First-principles data

rev-vdW-DF2 gives CH3CCH adsorbed on the (110) facet of Al3Ta with Al as the terminating layer (remark: this method missed its lab check on binding energies) a harmonic free energy of adsorption at 10 Pa and 200 °C of -0.38 eV, a harmonic free energy of adsorption at 10 Pa and 300 °C of -0.12 eV and a harmonic free energy of adsorption at 10 Pa and 400 °C of 0.14 eV.
optB88-vdW//rev-vdW-DF2 predicts that Cu(hfac)2 adsorbed on Al-terminated θ-CuAl2(001) (hfac: hexafluoroacetylacetonate) (remark: the same calculation in rev-vdW-DF2 missed its lab check on binding energies) has a harmonic free energy of adsorption at 10 Pa and 200 °C of -5.07 eV, a harmonic free energy of adsorption at 10 Pa and 300 °C of -4.74 eV and a harmonic free energy of adsorption at 10 Pa and 400 °C of -4.42 eV.
r2SCAN+rVV10//rev-vdW-DF2 gives HiPr-amd adsorbed on Al/Co-terminated CoAl(110) (HiPr-amd: N,N'-diisopropylacetamidine) (remark: the same calculation in rev-vdW-DF2 missed its lab check on binding energies; the program warned about an electronic state; the slab's lower magnetic state isn't used) a harmonic free energy of adsorption at 10 Pa and 200 °C of -0.33 eV, a harmonic free energy of adsorption at 10 Pa and 300 °C of 0.01 eV and a harmonic free energy of adsorption at 10 Pa and 400 °C of 0.34 eV.
RPBE//rev-vdW-DF2 gives Al(CH3CH(CH3)O)Cl2 adsorbed on Al-terminated Al3Ti(110) (remark: the same calculation in rev-vdW-DF2 missed its lab check on binding energies) a harmonic free energy of adsorption at 10 Pa and 200 °C of -0.05 eV, a harmonic free energy of adsorption at 10 Pa and 300 °C of 0.24 eV and a harmonic free energy of adsorption at 10 Pa and 400 °C of 0.52 eV.
RPBE//rev-vdW-DF2 gives atomic Cl adsorbed on Si/Ti-terminated C54-TiSi2(131) (axes a < b < c) (remark: the same calculation in rev-vdW-DF2 missed its lab check on binding energies) a harmonic free energy of adsorption at 10 Pa and 200 °C of -2.91 eV, a harmonic free energy of adsorption at 10 Pa and 300 °C of -2.71 eV and a harmonic free energy of adsorption at 10 Pa and 400 °C of -2.51 eV.
r2SCAN+rVV10//rev-vdW-DF2 predicts that SiCl2 adsorbed on Si-terminated PtSi(011) (axes b < a < c) (remark: the same calculation in rev-vdW-DF2 missed its lab check on binding energies) has a harmonic free energy of adsorption at 10 Pa and 200 °C of -1.11 eV, a harmonic free energy of adsorption at 10 Pa and 300 °C of -0.85 eV and a harmonic free energy of adsorption at 10 Pa and 400 °C of -0.60 eV.
r2SCAN+rVV10//rev-vdW-DF2 gives tmeda adsorbed on Ni(111) (tmeda: tetramethylethylenediamine) (remark: the same calculation in rev-vdW-DF2 missed its lab check on binding energies) a harmonic free energy of adsorption at 10 Pa and 200 °C of -0.40 eV, a harmonic free energy of adsorption at 10 Pa and 300 °C of -0.10 eV and a harmonic free energy of adsorption at 10 Pa and 400 °C of 0.20 eV.
r2SCAN+rVV10//rev-vdW-DF2 predicts that CHICO(ads) on Ru(0001) (remark: the same calculation in rev-vdW-DF2 missed its lab check on binding energies; some starts fell apart, so it may be short-lived) has a harmonic free energy of adsorption at 10 Pa and 200 °C of -2.27 eV, a harmonic free energy of adsorption at 10 Pa and 300 °C of -1.97 eV and a harmonic free energy of adsorption at 10 Pa and 400 °C of -1.68 eV.
rev-vdW-DF2 gives AlH3(N(CH3)3) on the (111) surface of rhodium (remark: this method missed its lab check on binding energies) a harmonic free energy of adsorption at 10 Pa and 200 °C of -2.72 eV, a harmonic free energy of adsorption at 10 Pa and 300 °C of -2.46 eV and a harmonic free energy of adsorption at 10 Pa and 400 °C of -2.20 eV.
r2SCAN+rVV10//rev-vdW-DF2 gives NH3 adsorbed on Si-terminated IrSi(011) (axes b < a < c) (remark: the same calculation in rev-vdW-DF2 missed its lab check on binding energies) a harmonic free energy of adsorption at 10 Pa and 200 °C of -0.33 eV, a harmonic free energy of adsorption at 10 Pa and 300 °C of -0.11 eV and a harmonic free energy of adsorption at 10 Pa and 400 °C of 0.11 eV.
optB88-vdW//rev-vdW-DF2 predicts that HCHO adsorbed on Pt(111) (remark: the same calculation in rev-vdW-DF2 missed its lab check on binding energies) has a harmonic free energy of adsorption at 10 Pa and 200 °C of 0.66 eV, a harmonic free energy of adsorption at 10 Pa and 300 °C of 0.92 eV and a harmonic free energy of adsorption at 10 Pa and 400 °C of 1.18 eV.
optB88-vdW//rev-vdW-DF2 predicts that SiBrCl3 adsorbed on the (110) facet of Mo3Si with Si as the terminating layer (remark: the same calculation in rev-vdW-DF2 missed its lab check on binding energies; an adsorbed state has a lower form, perhaps behind a barrier) has a harmonic free energy of adsorption at 10 Pa and 200 °C of 0.66 eV, a harmonic free energy of adsorption at 10 Pa and 300 °C of 0.91 eV and a harmonic free energy of adsorption at 10 Pa and 400 °C of 1.15 eV.
RPBE//rev-vdW-DF2 predicts that NbI3 adsorbed on the (10-12) facet of NbSi2 with Si as the terminating layer (remark: the same calculation in rev-vdW-DF2 missed its lab check on binding energies; the surface itself rearranges) has a harmonic free energy of adsorption at 10 Pa and 200 °C of -1.90 eV, a harmonic free energy of adsorption at 10 Pa and 300 °C of -1.59 eV and a harmonic free energy of adsorption at 10 Pa and 400 °C of -1.28 eV.
optB88-vdW//rev-vdW-DF2 gives CH3F adsorbed on Al-terminated γ-TiAl(110) (remark: the same calculation in rev-vdW-DF2 missed its lab check on binding energies) a harmonic free energy of adsorption at 10 Pa and 200 °C of 0.72 eV, a harmonic free energy of adsorption at 10 Pa and 300 °C of 0.92 eV and a harmonic free energy of adsorption at 10 Pa and 400 °C of 1.11 eV.
r2SCAN+rVV10//rev-vdW-DF2 predicts that HI adsorbed on Cu(111) (remark: the same calculation in rev-vdW-DF2 missed its lab check on binding energies) has a harmonic free energy of adsorption at 10 Pa and 200 °C of 0.53 eV, a harmonic free energy of adsorption at 10 Pa and 300 °C of 0.73 eV and a harmonic free energy of adsorption at 10 Pa and 400 °C of 0.93 eV.
optB88-vdW//rev-vdW-DF2 gives AlF(ads) on Ir(111) (remark: the same calculation in rev-vdW-DF2 missed its lab check on binding energies) a harmonic free energy of adsorption at 10 Pa and 200 °C of -2.15 eV, a harmonic free energy of adsorption at 10 Pa and 300 °C of -1.92 eV and a harmonic free energy of adsorption at 10 Pa and 400 °C of -1.69 eV.
optB88-vdW//rev-vdW-DF2 predicts that Co(EtCp)2 adsorbed on Si-terminated CoSi2(111) (remark: the same calculation in rev-vdW-DF2 missed its lab check on binding energies) has a harmonic free energy of adsorption at 10 Pa and 200 °C of -0.36 eV, a harmonic free energy of adsorption at 10 Pa and 300 °C of -0.05 eV and a harmonic free energy of adsorption at 10 Pa and 400 °C of 0.26 eV.
optB88-vdW//rev-vdW-DF2 gives SiH3Cl surface species on an MoSi2(112) slab (tetragonal, Si-terminated) (remark: the same calculation in rev-vdW-DF2 missed its lab check on binding energies) a harmonic free energy of adsorption at 10 Pa and 200 °C of 0.68 eV, a harmonic free energy of adsorption at 10 Pa and 300 °C of 0.89 eV and a harmonic free energy of adsorption at 10 Pa and 400 °C of 1.10 eV.
optB88-vdW//rev-vdW-DF2 gives atomic Br adsorbed on Mo/N-terminated β-Mo2N(001) (remark: the same calculation in rev-vdW-DF2 missed its lab check on binding energies) a harmonic free energy of adsorption at 10 Pa and 200 °C of -3.00 eV, a harmonic free energy of adsorption at 10 Pa and 300 °C of -2.80 eV and a harmonic free energy of adsorption at 10 Pa and 400 °C of -2.60 eV.
r2SCAN+rVV10//rev-vdW-DF2 gives the CH3C(CH3)NH adsorbate on the Co/Si-terminated CoSi(100) facet (remark: the same calculation in rev-vdW-DF2 missed its lab check on binding energies; the slab's lower magnetic state isn't used) a harmonic free energy of adsorption at 10 Pa and 200 °C of -0.52 eV, a harmonic free energy of adsorption at 10 Pa and 300 °C of -0.23 eV and a harmonic free energy of adsorption at 10 Pa and 400 °C of 0.06 eV.
RPBE//rev-vdW-DF2 gives MoO2Cl2(ads) on Mo(110) (remark: the same calculation in rev-vdW-DF2 missed its lab check on binding energies) a harmonic free energy of adsorption at 10 Pa and 200 °C of -1.47 eV, a harmonic free energy of adsorption at 10 Pa and 300 °C of -1.19 eV and a harmonic free energy of adsorption at 10 Pa and 400 °C of -0.91 eV.
r2SCAN+rVV10//rev-vdW-DF2 gives atomic I adsorbed on Ru/Si-terminated CsCl-type RuSi(110) (remark: the same calculation in rev-vdW-DF2 missed its lab check on binding energies) a harmonic free energy of adsorption at 10 Pa and 200 °C of -1.80 eV, a harmonic free energy of adsorption at 10 Pa and 300 °C of -1.59 eV and a harmonic free energy of adsorption at 10 Pa and 400 °C of -1.39 eV.
r2SCAN+rVV10//rev-vdW-DF2 predicts that the chd ligand (1,3-cyclohexadiene) bound to the Co(0001) surface (chd: 1,3-cyclohexadiene) (remark: the same calculation in rev-vdW-DF2 missed its lab check on binding energies) has a harmonic free energy of adsorption at 10 Pa and 200 °C of -0.59 eV, a harmonic free energy of adsorption at 10 Pa and 300 °C of -0.32 eV and a harmonic free energy of adsorption at 10 Pa and 400 °C of -0.04 eV.
optB88-vdW//rev-vdW-DF2 predicts that Sc(Me-amd)Cp2 adsorbed on Al/Sc-terminated Al3Sc(111) (Me-amd: N,N'-dimethylacetamidinate) (remark: the same calculation in rev-vdW-DF2 missed its lab check on binding energies) has a harmonic free energy of adsorption at 10 Pa and 200 °C of 0.22 eV, a harmonic free energy of adsorption at 10 Pa and 300 °C of 0.53 eV and a harmonic free energy of adsorption at 10 Pa and 400 °C of 0.83 eV.
optB88-vdW//rev-vdW-DF2 predicts that I atom adsorbed on the W(110) surface (remark: the same calculation in rev-vdW-DF2 missed its lab check on binding energies) has a harmonic free energy of adsorption at 10 Pa and 200 °C of -2.55 eV, a harmonic free energy of adsorption at 10 Pa and 300 °C of -2.34 eV and a harmonic free energy of adsorption at 10 Pa and 400 °C of -2.13 eV.
RPBE//rev-vdW-DF2 predicts that NO adsorbed on Si-terminated ZrSi2(021) (axes c < a < b) (remark: the same calculation in rev-vdW-DF2 missed its lab check on binding energies; the surface itself rearranges) has a harmonic free energy of adsorption at 10 Pa and 200 °C of -0.70 eV, a harmonic free energy of adsorption at 10 Pa and 300 °C of -0.44 eV and a harmonic free energy of adsorption at 10 Pa and 400 °C of -0.19 eV.
rev-vdW-DF2 gives CH3N(CH3)CHCHN(CH3)CH3 adsorbed on δ-Ni2Si(100) (b < a < c setting) with Ni termination (remark: this method missed its lab check on binding energies) a harmonic free energy of adsorption at 10 Pa and 200 °C of -0.93 eV, a harmonic free energy of adsorption at 10 Pa and 300 °C of -0.63 eV and a harmonic free energy of adsorption at 10 Pa and 400 °C of -0.34 eV.
r2SCAN+rVV10//rev-vdW-DF2 predicts that C6H6 bound to the Si-terminated (210) face of TiSi (unit cell with b < c < a) (remark: the same calculation in rev-vdW-DF2 missed its lab check on binding energies) has a harmonic free energy of adsorption at 10 Pa and 200 °C of 0.44 eV, a harmonic free energy of adsorption at 10 Pa and 300 °C of 0.66 eV and a harmonic free energy of adsorption at 10 Pa and 400 °C of 0.88 eV.
r2SCAN+rVV10//rev-vdW-DF2 predicts that CH3 bound to the Si-terminated (210) face of HfSi (unit cell with b < c < a) (remark: the same calculation in rev-vdW-DF2 missed its lab check on binding energies) has a harmonic free energy of adsorption at 10 Pa and 200 °C of -0.58 eV, a harmonic free energy of adsorption at 10 Pa and 300 °C of -0.33 eV and a harmonic free energy of adsorption at 10 Pa and 400 °C of -0.08 eV.
optB88-vdW//rev-vdW-DF2 predicts that EtCpH adsorbed on Ni/Si-terminated NiSi(111) (EtCpH: 1-ethylcyclopentadiene) (remark: the same calculation in rev-vdW-DF2 missed its lab check on binding energies) has a harmonic free energy of adsorption at 10 Pa and 200 °C of -0.50 eV, a harmonic free energy of adsorption at 10 Pa and 300 °C of -0.19 eV and a harmonic free energy of adsorption at 10 Pa and 400 °C of 0.12 eV.
r2SCAN+rVV10//rev-vdW-DF2 predicts that the PF3 adsorbate on the Al/Ni-terminated NiAl(110) facet (remark: the same calculation in rev-vdW-DF2 missed its lab check on binding energies) has a harmonic free energy of adsorption at 10 Pa and 200 °C of -0.13 eV, a harmonic free energy of adsorption at 10 Pa and 300 °C of 0.12 eV and a harmonic free energy of adsorption at 10 Pa and 400 °C of 0.37 eV.
rev-vdW-DF2 predicts that MoO2I2 adsorbed on the (110) facet of Mo5Si3 with Si as the terminating layer (remark: this method missed its lab check on binding energies) has a harmonic free energy of adsorption at 10 Pa and 200 °C of -1.96 eV, a harmonic free energy of adsorption at 10 Pa and 300 °C of -1.66 eV and a harmonic free energy of adsorption at 10 Pa and 400 °C of -1.37 eV.